Calculated properties

r2SCAN+rVV10 gives the reaction O(surface) + Br2(g) → 2 Br(surface) + 1/2 O2(g) on initially bare amorphous HfO2, after replacing 5.0 O per nm² by 2 Br each (1.20 nm² cell) (remark: not checked against measurements; a rebuilt layer, which a real surface needn't reach; one patch of a glass that a learned potential made) a mean reaction energy between zero coverage and this coverage of 0.09 eV.